Calculated properties

## Fe3NiB4 (Pmn21)
revPBE results
magnetic moment: 0.30 Bohr magnetons per atom